{"formula": "reaction Ir(MeCp)(chd)* → Ir(cyclo[CH2CHCHCHCHCH])(MeCp)* + H* on Ir(111) precovered with 5.6 CO per nm²", "case": "1.61 nm² cell, chd: 1,3-cyclohexadiene", "xc": "r2SCAN+rVV10//rev-vdW-DF2", "remark": "the same calculation in rev-vdW-DF2 missed its lab check on clean surfaces' barriers; any barrier to entering the layer is left out", "saddle-point energy with respect to the gaseous reactant [eV]": -1.13}